trigonal Se₃Te₅V₂W₂ (space group No. 156); LDA; DOS near EF (about ±0.4 eV): 0.431 states/eV per atom; spin polarization ratio near the Fermi energy: -18.28 %; highest spin magnetic moment among all atomic sites: 0.677 μB
trigonal CrMoN₃Ti (space group No. 156); PBEsol (remark: doubtful); DOS near EF (about ±0.4 eV): 0.792 states/eV per atom
orthorhombic BaFe₂S₃ (space group No. 63); PBEsol; DOS near EF (about ±0.4 eV): 0.639 states/eV per atom
trigonal Al₄In₂N₅Sb (space group No. 156); LDA; DOS near EF (about ±0.4 eV): 0.116 states/eV per atom
orthorhombic CoCuHg₄Zn₄ (space group No. 35); PBE; DOS near EF (about ±0.4 eV): 0.310 states/eV per atom
hexagonal C₁₂LiZn (space group No. 191), (11-20) in-plane biaxial strain of +1.6%, no out-of-plane cell relaxation; PBEsol; DOS near EF (about ±0.4 eV): 0.135 states/eV per atom
monoclinic ordered Sn₀.₂₅Ge₀.₇₅ (space group No. 8); r²SCAN; DOS near EF (about ±0.4 eV): 0.058 states/eV per atom
trigonal CuNi₂Sn (space group No. 156), (0001) in-plane biaxial strain of -4.5%; r²SCAN; DOS near EF (about ±0.4 eV): 0.516 states/eV per atom; E_strain: 57.55 meV atom⁻¹; mean biaxial stress (tension positive): -15.59 GPa
V2AlO4 (space group Fd-3m); PBE+rVV10L+U; DOS near EF (about ±0.4 eV): 0.585 states/eV per atom
Mn2HgSn (space group Pmmm), +4.5% biaxial strain in the (100) plane; PBEsol; DOS near EF (about ±0.4 eV): 0.713 states/eV per atom; highest spin magnetic moment among all atomic sites: 3.541 μB
rhombohedral AgMo₆S₈ (space group No. 148); LDA (VWN) (remark: doubtful); DOS near EF (about ±0.4 eV): 0.533 states/eV per atom
hexagonal MoN₂Ti (space group No. 194); LDA; DOS near EF (about ±0.4 eV): 0.543 states/eV per atom
orthorhombic CNTi₂ (space group No. 65), [001]–[100] shear strain: +3.6%; LDA; DOS near EF (about ±0.4 eV): 0.323 states/eV per atom
orthorhombic ordered Hf₀.₂₅Ti₀.₇₅Si₂ (space group No. 38), [100]–[010] shear strain: +4.5%; PBEsol; DOS near EF (about ±0.4 eV): 0.285 states/eV per atom; E_strain: 13.36 meV atom⁻¹; stress in shear: 6.522 GPa
trigonal NbSSe (space group No. 156); LDA (remark: doubtful); DOS near EF (about ±0.4 eV): 0.692 states/eV per atom
Si2CGe (space group P3m1), +1% biaxial strain in the (0001) plane; PBEsol; DOS near EF (about ±0.4 eV): 0.177 states/eV per atom; E_strain: 1.927 meV atom⁻¹; mean biaxial stress (tension positive): 2.204 GPa